Calculations on the (100) Sr4W3S7 surface in Fm-3m with r²SCAN yield a surface energy σ of 0.39 J m⁻². With r2SCAN+rVV10, we obtain for the (001) SiOS surface in C2 a surface energy σ of 0.10 J m⁻².